Computed values

CaCdPCl (Pmm2)
functional: RPBE
formation enthalpy: -0.96 eV per atom

W2SeTe3 (C2/m)
functional: r²SCAN+rVV10
remark: doubtful: it includes the strain energy of another functional's geometry
formation enthalpy: -0.19 eV per atom

GeSi₃ (P2/m)
functional: PET-OMAD-S (machine-learned potential)
formation enthalpy: 0.01 eV per atom

Sn₂SSe₃ (P3̄m1)
functional: r2SCAN
remark: doubtful: it includes the strain energy of another functional's geometry
formation enthalpy: -0.12 eV per atom

TbNi₂Sb₂ (P4/nmm)
functional: PBE
formation enthalpy: -0.57 eV per atom

CaGa₂Al₂ (Imm2)
functional: PBEsol
formation enthalpy: -0.29 eV per atom

SnWO5 (Pmn21)
functional: RPBE
formation enthalpy: -1.59 eV per atom

PbZnSSe (Amm2)
functional: rev-vdW-DF2
formation enthalpy: -0.39 eV per atom

NbW₂Ge₃Si₃ (I4mm)
functional: PET-OMat-S (machine-learned potential)
formation enthalpy: -0.18 eV per atom

Ba₅Mn₅O₁₄ (P3̄m1)
functional: PBE+U
formation enthalpy: -2.48 eV per atom

TaSi₄C₅ (R3m)
functional: PW91
remark: doubtful: it includes the strain energy of another functional's geometry
formation enthalpy: -0.11 eV per atom

In4GaAlP6 (Cm)
functional: PBE
remark: doubtful: it includes the strain energy of another functional's geometry
formation enthalpy: -0.32 eV per atom

Ni₃Fe (R3̄m)
functional: vdW-DF
remark: doubtful: it includes the strain energy of another functional's geometry
formation enthalpy: 0.04 eV per atom

KFeBr₄ (P4/mmm)
functional: SevenNet-l3i5 (machine-learned potential)
formation enthalpy: -0.82 eV per atom

Pt₃PdGe₄ (Pm)
functional: r2SCAN
formation enthalpy: -0.48 eV per atom

Cu2InSn (P4/mmm)
functional: PBE
remark: doubtful: it includes the strain energy of another functional's geometry
formation enthalpy: 0.26 eV per atom

Cd₄S₂SeTe (P3m1)
functional: AM05
remark: doubtful: it includes the strain energy of another functional's geometry
formation enthalpy: -0.50 eV per atom

BaCaNb₂O₆ (Amm2)
functional: SevenNet-0 (machine-learned potential)
formation enthalpy: -2.74 eV per atom

BiInS3 (R3c)
functional: PBEsol
formation enthalpy: -0.47 eV per atom

Ag₅CuGe₂ (Pmm2)
functional: r2SCAN
remark: doubtful: it includes the strain energy of another functional's geometry
formation enthalpy: 0.16 eV per atom

TaW₂Mo₂C₅ (P3m1), ordered, space group P3m1, 7% unlike pairs
functional: PET-MAD-S 1.6 (machine-learned potential)
formation enthalpy: -0.25 eV per atom

Hf5CN4 (R-3m)
functional: r2SCAN
remark: doubtful: it includes the strain energy of another functional's geometry
formation enthalpy: -1.85 eV per atom

AuAlSSe (Pmm2)
functional: PBE+D3(BJ)
formation enthalpy: -0.30 eV per atom

B2 NbRu (Pm3̄m)
functional: PBE
formation enthalpy: -0.17 eV per atom

Cs₂O₆BrCl (Cm)
functional: PBE
formation enthalpy: -0.80 eV per atom

Sc2CuSnN4 (P-6m2)
functional: PET-OMAD-S (machine-learned potential)
formation enthalpy: -0.61 eV per atom

Cd₂SSe (P4/mmm)
functional: r2SCAN
formation enthalpy: -0.69 eV per atom

Pd₂Ni₂GeSi₃ (Pm)
functional: PW91
formation enthalpy: -0.42 eV per atom

GeSn2C2 (R3m)
functional: vdW-DF
formation enthalpy: 0.91 eV per atom

Hf₄PtZn (C2/m)
functional: PBE
formation enthalpy: -0.48 eV per atom

IrTe₂ (Pa3̄)
functional: PBE
remark: doubtful: it includes the strain energy of another functional's geometry
formation enthalpy: -0.14 eV per atom

TiHfC2 (P3m1)
functional: SevenNet-l3i5 (machine-learned potential)
formation enthalpy: -0.67 eV per atom